Compound & Space group & System & Functional & Remark & Result \\
\hline
Al substituting for Hf at the (100) twin boundary in monoclinic HfO2 & - & charge -1, one solute atom per 1.10 nm² & DFT-HSE06 & not checked against measurements; no finite-size charge correction & lowest segregation energy, referenced to a substitutional site in bulk HfO2 (negative values favour segregation) -0.07 eV \\
a-InGaO (In:Ga = 2:1) & - & O atom (neighbours Ga at 1.99 Å (which has 5 O), In at 2.15 Å (5 O), In at 2.19 Å (4 O), In at 2.19 Å (3 O); 2.84 Å from the defect) at an O vacancy holding one H (charge -1; as H on metal; the missing O was bonded to 4 In; nearest metals In at 2.0 Å, In at 2.2 Å, In at 2.4 Å, In at 2.6 Å and Ga at 3.4 Å) & LAK on r²SCAN geometries & such values missed their lab check; a learned potential made the glass; it may ionize in a larger cell; metals trap two of the electrons, and in HSE06 such forms are almost never as stable as charge +1; includes a lasting rearrangement of the glass & ¹⁷O quadrupole coupling constant (C_Q) -2.44 MHz; η (EFG) 0.77 \\
elemental silicon & Fd-3m, No. 227 & interstitial V at the Frank partial of interstitial type, Burgers vector 1/3⟨111⟩, line along ⟨110⟩, fault plane (111), core structure: 5/7 ring, with every atom fourfold, one defect per 15.4 Å of line & DFT-r2SCAN & this method missed its lab check & defect–dislocation binding energy at EF = EV + 0.16 eV, positive for attraction 0.42 eV; defect–dislocation binding energy at EF = EV + 0.42 eV, positive for attraction 0.64 eV \\
gas-phase protolysis of cobalt acetylacetonate, Co(acac)2 + CH3OH → Co(CH3O)(acac) + Hacac & - & Hacac: acetylacetone (enol), acac: acetylacetonate & ωB97M-V//ωB97X-D3(BJ) & this method missed its lab check on transition metals' reaction enthalpies & ΔH_rxn at 298 K 122.2 kJ/mol; free enthalpy of reaction ΔrG at 100 °C and 1 bar 105.7 kJ/mol; free enthalpy of reaction ΔrG at 200 °C and 1 bar 101.5 kJ/mol; free enthalpy of reaction ΔrG at 300 °C and 1 bar 97.3 kJ/mol; free enthalpy of reaction ΔrG at 400 °C and 1 bar 93.2 kJ/mol \\
reaction HI* + O* → OH* + I* on Al-terminated D023-ZrAl3(110) & - & - & harmonic transition-state theory on r²SCAN+rVV10//rev-vdW-DF2 & the same calculation in rev-vdW-DF2 missed its lab check on barriers; no saddle was found on the path & common logarithm of the rate constant of the forward reaction in s⁻¹ per site, at 200 °C and unit coverages 11.5; common logarithm of the rate constant of the forward reaction in s⁻¹ per site, at 300 °C and unit coverages 11.9; common logarithm of the rate constant of the forward reaction in s⁻¹ per site, at 400 °C and unit coverages 12.1; log₁₀(k_−1/s⁻¹), reverse step, per site with θ = 1 for each reacting adsorbate, T = 300 °C -0.5 \\
Al(C2H5)(2,4-pentanedionato) on the Al-terminated (100) facet of NiAl & - & acac: acetylacetonate & rev-vdW-DF2 & - & shortest C–Al bond length between adsorbate and surface 2.07 angstrom; shortest O–Al bond length between adsorbate and surface 1.82 angstrom; max. Al-C bond length (adsorbate) 2.48 angstrom; d_max(C-C) within the adsorbate 1.54 angstrom; length of the Al–O bond in the adsorbed state 1.85 angstrom; length of the C–O bond in the adsorbed state 1.59 angstrom \\
zinc blende carborundum & - & V_C-H_i pair, 3C polytype, charge +1, Cs but nearly C2v symmetry & RPBE at r²SCAN's lattice & - & shortest defect bond length d_H-Si from a single-k-point calculation in the 90-site supercell 1.619 angstrom \\
ruthenium oxide & P4_2/mnm, No. 136 & Cl trapped at a vacancy of Ru, Cl next to 1 O, including the vacancy's formation, Cl taken from Cl2 gas, removed Ru referred to the pure element & PBEsol on rescaled r²SCAN geometries & not checked against measurements; run without spin, though r2SCAN would give the crystal moments & solution energy without ZPE correction 4.81 eV; solution energy including r2SCAN zero-point energy 4.85 eV \\
amorphous SiO2 with a surface OH density of 4.1 nm⁻² & - & band of the Si-O stretch of OH bonded to Si (mixed with the bend of OH bonded to Si; motion of the slab's own bonds; the higher in wavenumber of 2 such; one mode per cell) at the reacting site before the step O-H* + O-SiCl3* → (O)2SiCl2* + HCl (earlier: SiCl4 binds at O-H and loses Cl as HCl), 1.5 nm² cell & rev-vdW-DF2 & such values missed their lab check in r2SCAN+rVV10; one small patch, and a learned potential made the glass & harmonic normal-mode frequency 1014 cm^-1 \\
bare, unpassivated (100) MgO & - & F atom (bonded to 5 Mg of the surface) of the adsorbed product of the step WF6 → WF5* + F*, coverage 0.71 per nm² & HSE06 ΔSCF on r²SCAN+rVV10 geometries & its lab check passed, but had no case like this; the product may have lower forms & F 1s BE (vs. E_vac of the adsorbate-free surface, one-point calibration to experiment) 690.09 eV \\
gallium(III) arsenide & - & O_As-Sn_Ga pair, charge +1, spin 1/2, about C3v symmetry, nucleus: Sn with 3 As at 2.61 Å and 1 O at 2.97 Å, part of the defect and with the most spin & DD-PBE0 on HSE06 geometries & this charge is never the stable one; the isotropic part lacks core polarization & ¹¹⁹Sn isotropic hyperfine parameter -4221 MHz; A_dip(¹¹⁹Sn) (A∥ = A_iso + 2A_dip) -292 MHz \\
reaction of H3PO4 with In(OH)2(OInF2(H2O))(H2O) in water to give P(O)(OH)2(OInF2(H2O)) and In(OH)3(H2O) & - & undissociated molecules at 1 mol/L in pure water, no explicit solvent & LC-ωPBE-D3(BJ)/SMD//B3LYP-D4 & checked against only a few measurements & ΔG_rxn at 25 °C 5.5 kJ/mol \\
aluminum trifluoride & - & recoiling F atom, α-AlF3 structure, bonded to 2 Al, 176-atom cell at 0 K, kicked along [0.86 0.14 -1 0.32], 29° from pointing at a bonded neighbour, on a line that passes 0.9 Å from the Al atom 1.6 Å ahead, one trajectory after a recoil of 29.7 eV & RPBE on r²SCAN geometries & not checked against measurements & highest potential energy of any trajectory frame, referenced to the ideal crystal 19.29 eV \\
H2_ad → 2 H_ad on Ir(211) with a preadsorbed O layer of 9.1 atoms nm⁻² & - & 1.09 nm² cell & harmonic transition-state theory on rev-vdW-DF2 & this method missed its lab check on clean surfaces' barriers; a pose with a barely broken bond is lower; an adsorbed state may be short-lived; the layer has a lower arrangement that the search missed; the search may have missed a lower arrangement of the layer; the saddle is mainly another motion than the bond's breaking & log10 of the forward rate constant in s⁻¹ at 200 °C 10.4; log10 of the forward rate constant in s⁻¹ at 300 °C 10.6; log10 of the forward rate constant in s⁻¹ at 400 °C 10.8 \\
(0001) surface of fluorinated α-Al2O3, 15.3 F atoms/nm² & - & reaction Al(dmae)3* → Al vacancy + Al(dmae)3(g) (dmae = 2-dimethylaminoethoxide) at a top Al atom (originally bonded to 3 O and 3 F), 1.37 nm² cell & r²SCAN+rVV10 & not checked against measurements; a state may be metastable; crowded by its periodic images & E_des of the etch product 3.37 eV \\
initially bare Ag(111), after adsorbing 27.8 O per nm² & - & 0.86 nm² cell & r²SCAN+rVV10 & a rebuilt layer, which a real surface needn't reach; the slab may be too thin & Bader charge before modification (mean), lifted surface Ag bonded to 2 added O 0.00 e; average Bader charge after modification on lifted surface Ag bonded to 2 added O 0.55 e; Ag–Ag distance prior to modification, averaged over the intact back bonds of a lifted surface Ag that ends up bound to 2 added O 2.881 angstrom; mean length after the modification step of the back bonds to silver that remain intact, at a lifted surface silver atom bonded to 2 of the added oxygen atoms 3.105 angstrom \\